With r2SCAN+rVV10, we obtain for the reaction Si-CH3 + HBr → Si-Br + CH4 of one molecule with one Si-CH3 bond in porous low-k organosilicate glass (SiCOH) with two methyl groups per three Si atoms (simulated as Si₂₇C₁₈O₄₅H₅₄) (site selected for a low-lying product state, Si–C distance 1.84 Å, first shell of 3 O and 1 C for the attacked Si, 3 H and 1 Si for the leaving C, Si–C–neighbor angles 110°, 111°, 111°) (remark: this method missed its lab check on reaction energies; the glass is a bond-switching model) a Gibbs energy of reaction ΔrG (25 °C, by-product as a free gas, all partial pressures 1 bar) of -0.94 eV, a Gibbs energy of reaction ΔrG (400 °C, by-product as a free gas, all partial pressures 1 bar) of -0.90 eV and a Gibbs energy of reaction ΔrG (900 °C, by-product as a free gas, all partial pressures 1 bar) of -0.81 eV.

With r2SCAN+rVV10, we obtain for the reaction Si-Si + NH3 → Si-NH2 + H-Si of one molecule with one Si-Si bond in Si-rich hydrogenated amorphous silicon nitride (a-SiN:H, 13 at.% H, Si₅₂N₅₆H₁₆ supercell) (one 2.37 Å Si–Si bond chosen for a low-energy product, attacked Si bonded to 3 N and 1 Si, leaving Si bonded to 3 N and 1 Si at 98°, 98° and 117° to the bond) (remark: this method missed its lab check on reaction energies; the glass is a bond-switching model) a ΔG of reaction at 25 °C, 1 bar per gas of -1.96 eV, a ΔG of reaction at 400 °C, 1 bar per gas of -1.33 eV and a ΔG of reaction at 900 °C, 1 bar per gas of -0.54 eV.

With r2SCAN+rVV10, we obtain for the reaction Si-H + CH3OH → Si-OCH3 + H2 of one molecule with one Si-H bond in hydrogenated amorphous silicon, with 10% H (modelled as H12Si108) (at one 1.5 Å bond picked as typical, with the attacked Si bonded to H at 1.50, Si at 2.38, Si at 2.39 and Si at 2.41 Å, and the leaving H to 1 Si) (remark: this method missed its lab check on reaction energies; a learned potential made the glass; some cells of the glass have a lower form) a Gibbs energy of reaction ΔrG (25 °C, by-product as a free gas, all partial pressures 1 bar) of 0.19 eV, a Gibbs energy of reaction ΔrG (400 °C, by-product as a free gas, all partial pressures 1 bar) of 0.43 eV and a Gibbs energy of reaction ΔrG (900 °C, by-product as a free gas, all partial pressures 1 bar) of 0.69 eV.

With r2SCAN+rVV10, we obtain for the reaction Si-O + HCl → Si-Cl + H-O of one molecule with one Si-O bond in Hf₂Si₂O₅N₂ in the amorphous state (attack on Si bonded to 3 O and 1 N at one representative 1.7 Å bond, displacing O bonded to 2 Si and 1 Hf at 121° and 127° to the breaking bond) (remark: this method missed its lab check on reaction energies; a learned potential made the glass; other bonds change too; the search is unsure in glasses with a metal; the molecule splits at another bond first) a ΔG of reaction at 25 °C, 1 bar per gas of 3.48 eV, a ΔG of reaction at 400 °C, 1 bar per gas of 4.09 eV and a ΔG of reaction at 900 °C, 1 bar per gas of 4.87 eV.

Calculations on the reaction Ta-N + NH3 → Ta-NH2 + H-N of one molecule with one Ta-N bond in Ta₃N₅ in the amorphous state (single site chosen for a low-energy TS and product: bond length 2.2 Å, Ta under attack bound to 6 N, departing N bound to 3 Ta with angles of 94° and 172° to that bond) with r2SCAN+rVV10 (remark: this method missed its lab check on reaction energies; a learned potential made the glass; other bonds change too; the search is unsure in glasses with a metal; the attacked bond doesn't fully break) yield a ΔG of reaction at 25 °C, 1 bar per gas of -0.06 eV, a ΔG of reaction at 400 °C, 1 bar per gas of 0.62 eV and a ΔG of reaction at 900 °C, 1 bar per gas of 1.49 eV.

Calculations on the reaction Si-O + H2S → Si-SH + H-O of one molecule with one Si-O bond in phosphosilicate glass with one P to eight Si (modelled as Si32P4O74) (at one 1.63 Å bond picked for a low product, with the attacked Si bonded to 4 O, and the leaving O to 2 Si at an angle of 137° to the bond) with r2SCAN+rVV10 (remark: this method missed its lab check on reaction energies; the glass is a bond-switching model) yield a ΔG of reaction at 25 °C, 1 bar per gas of 0.67 eV, a ΔG of reaction at 400 °C, 1 bar per gas of 1.26 eV and a ΔG of reaction at 900 °C, 1 bar per gas of 1.99 eV.

Calculations on the reaction Si-C + CH3OH → Si-OCH3 + H-C of one molecule with one Si-C bond in a-SiC:H with 42 at.% H (modeled as Si₄₀C₄₄H₆₀) (one 1.89 Å bond taken as a low-product site, its attacked Si bound to 4 C and its leaving C bound to 1 H and 3 Si at 84°, 113° and 116° to the bond) with r2SCAN+rVV10 (remark: this method missed its lab check on reaction energies; the glass is a bond-switching model) yield a ΔG of reaction at 25 °C, 1 bar per gas of -1.09 eV, a ΔG of reaction at 400 °C, 1 bar per gas of -0.37 eV and a ΔG of reaction at 900 °C, 1 bar per gas of 0.54 eV.

With r2SCAN+rVV10, we obtain for the reaction In-O + NH3 → In-NH2 + H-O of one molecule with one In-O bond in amorphous InGaZnO4 (at one 2.14 Å bond picked as typical, with the attacked In bonded to 6 O, and the leaving O to 1 Ga and 2 In at angles of 120° and 131° to the bond) (remark: this method missed its lab check on reaction energies; a learned potential made the glass; other bonds change too; the search is unsure in glasses with a metal) a ΔG of reaction at 25 °C, 1 bar per gas of 1.96 eV, a ΔG of reaction at 400 °C, 1 bar per gas of 2.65 eV and a ΔG of reaction at 900 °C, 1 bar per gas of 3.52 eV.